Simulation summary

When tetragonal Ni9AlGe2 [P4/mmm] is calculated with r2SCAN meta-GGA, the theoretical VBM–CBM gap is 0.00 eV.
When tetragonal MgF2 (100) on top of monoclinic LaTaO4 (001) is calculated with r²SCAN+rVV10 with HSE06 band edges, the valence band step from the substrate to the film is -2.01 eV and the conduction band step from the substrate to the film is 2.62 eV.
When Ca4PbTi3O12 [P-1] (partner: Ag(001)) is calculated with r²SCAN+rVV10, the adhesion energy per unit area on Ag(001) calculated with r2SCAN+rVV10 is 1.47 J m⁻² and the adhesion-to-cohesion ratio for contact with silver (001) at the r²SCAN-rVV10 level is 0.57.
When PbFI/SnS2 bilayer is calculated with r²SCAN+rVV10, the areal binding energy is 10.7 meV Å⁻², the vdW gap width is 3.58 angstrom and the interface dipole is -0.0183 eV.
We ran r²SCAN+rVV10 with HSE06 band edges on cubic PbS (100) on top of cubic InAs (110), coincidence cell 2 and found that its valence band step from the substrate to the film is -0.142 eV and its conduction band step from the substrate to the film is 0.0102 eV.
We ran a dielectric-dependent hybrid with spin–orbit coupling on the junction between PbTiO3 and NaSbO3, strained to SrTiO3 (001) and found that its valence band step from the second layer to the first layer is 1.96 eV, its theoretical band gap E_g of the first layer is 2.41 eV and its theoretical band gap E_g of the second layer is 3.31 eV.
When the orthorhombic Ga (100)/orthorhombic Ag3PS4 (010) interface is calculated with r²SCAN+rVV10, the shortest distance across the interface is 2.48 angstrom and the interface dipole is -0.417 eV.
When tetragonal ScZrTiOs3 [I4/mmm] is calculated with r2SCAN meta-GGA, the net magnetization is 0.00 μ_B/atom.
When the junction between InAs and Al0.4375Ga0.5625As0.0625Sb0.9375, strained to InP (001) is calculated with HSE06 with spin–orbit coupling, the conduction band step from the first layer to the second layer is 1.10 eV, the valence band step from the second layer to the first layer is -0.489 eV, the theoretical band gap E_g of the first layer is 0.319 eV and the theoretical band gap E_g of the second layer is 0.933 eV.
When the tetragonal MoO2 (101)/tetragonal CuAl2 (110) interface is calculated with r²SCAN+rVV10, the ideal work of separation (W_sep) is 2.33 J m⁻² and the shortest distance across the interface is 1.79 angstrom.
When tetragonal Sr2Cd2SbAsF2 [P4mm] is calculated with an estimate of the branch point (r²SCAN+rVV10), the branch-point energy E_BP above the valence-band edge is -0.37 eV.
When the cubic CaS (100)/tetragonal BaS3 (100) interface is calculated with r²SCAN+rVV10, the ideal work of separation (W_sep) is 0.509 J m⁻², the shortest distance across the interface is 2.73 angstrom and the interface dipole is -0.552 eV.